First-principles data

amorphous Ge₀.₃₂Te₀.₂₁Se₀.₂₈S₀.₁₉ by r²SCAN+rVV10 (remark: a learned potential made the glass; this method failed its lab check; its conductivities tend to be low) => kAF (T = 100 K) 0.125 W/(m K), kAF (T = 150 K) 0.133 W/(m K), kAF (T = 200 K) 0.137 W/(m K), kAF (T = 250 K) 0.138 W/(m K), kAF (T = 400 K) 0.141 W/(m K), kAF (T = 500 K) 0.141 W/(m K)
amorphous Al₀.₆₆Nb₀.₂₇Hf₀.₀₇O₁.₈₀₅ by r²SCAN+rVV10 (remark: a learned potential made the glass; this method failed its lab check; its conductivities tend to be low) => kAF (T = 600 K) 1.39 W/(m K)
amorphous Si₀.₂₄As₀.₃Te₀.₂₆Se₀.₂ by r²SCAN+rVV10 (remark: a learned potential made the glass; this method failed its lab check; its conductivities tend to be low) => kAF (T = 100 K) 0.116 W/(m K), kAF (T = 150 K) 0.123 W/(m K), kAF (T = 200 K) 0.127 W/(m K), kAF (T = 250 K) 0.129 W/(m K), kAF (T = 400 K) 0.131 W/(m K), kAF (T = 500 K) 0.132 W/(m K)
amorphous Si38B37H25 at 2.259 g/cm³ by r²SCAN+rVV10 (remark: a learned potential made the glass; this method failed its lab check; its conductivities tend to be low) => kAF (T = 100 K) 0.343 W/(m K), kAF (T = 150 K) 0.453 W/(m K), kAF (T = 200 K) 0.521 W/(m K), kAF (T = 250 K) 0.566 W/(m K), kAF (T = 400 K) 0.636 W/(m K), kAF (T = 500 K) 0.659 W/(m K)